## ordered Mg₀.₇₅Zn₀.₂₅O(100) surface [Imm2], 5.2 Å thick
mBEEF results
remark: doubtful: it includes the strain energy of another functional's geometry
surface energy γ: 1.24 J/m²

## K4H3F [I4/mmm], (100) surface, 11.0 Å film
HSE results
surface energy γ: 0.15 J/m²

## PtNi5 [P4/mmm], (110) surface, 3.6 Å film
MACE-MPA-0 (machine-learned potential) results
surface energy γ: 2.04 J/m²

## BaCaSn [Pnma], (010) surface, 10.5 Å film
r2SCAN+SOC results
remark: doubtful: it includes the strain energy of another functional's geometry
surface energy γ: 0.67 J/m²

## Y6In5Ga [Cmmm], (100) surface, 7.8 Å film
GGA-PBEsol results
surface energy γ: 1.07 J/m²

## Nb-Rh compound Nb₇Rh₆ [R3̄m], (101̄1) surface plane, 4.4 Å thick
SevenNet-0 (machine-learned potential) results
surface energy γ: 2.01 J/m²

## La-Au-Ga-Sn compound LaAu₂GaSn [P4/nmm], (100) surface plane, 4.5 Å thick
r2SCAN+SOC results
surface energy γ: 0.96 J/m²

## cesium thallium chloride Cs₂TlCl₅ [I4mm], (100) surface plane, 7.7 Å thick
GGA-PBEsol results
surface energy γ: 0.09 J/m²

## Ca-Cu-Sn compound CaCuSn [P4/nmm], (100) surface plane, 6.7 Å thick
PET-OMat-S (machine-learned potential) results
surface energy γ: 0.75 J/m²

## tin platinum oxide SnPtO₄ [I4₁md], (110) surface plane, 6.9 Å thick
GGA-PBEsol results
surface energy γ: 1.59 J/m²

## Mg-In-Sn compound Mg₄In₄Sn [I4/mmm], (001) surface plane, 4.4 Å thick
GGA-PBEsol results
surface energy γ: 0.64 J/m²

## fcc Co(110) surface, 11.0 Å thick
DFT-LDA results
remark: doubtful: it includes the strain energy of another functional's geometry
surface energy γ: 3.14 J/m²
experiment: Co (Fm-3m): mean surface energy = 1.95 J/m² (solid-vapour, near melting point)

## La-Fe-Ag compound La₅FeAg₂ [Pbam], (010) surface plane, 12.2 Å thick
MS-PBEl results
remark: doubtful: it includes the strain energy of another functional's geometry
surface energy γ: 0.64 J/m²

## Nb-Ni compound Nb₆Ni₇ [R3̄m], (101̄1) surface plane, 8.2 Å thick
SevenNet-0 (machine-learned potential) results
surface energy γ: 2.19 J/m²

## Li2SiO3 [Cmc21], (110) surface, 9.3 Å film
r²SCAN results
surface energy γ: 1.08 J/m²

## ordered In₀.₈Ga₀.₂As₀.₆Sb₀.₄(112̄0) surface [R3m], 4.4 Å thick
MACE-MPA-0 (machine-learned potential) results
surface energy γ: 0.34 J/m²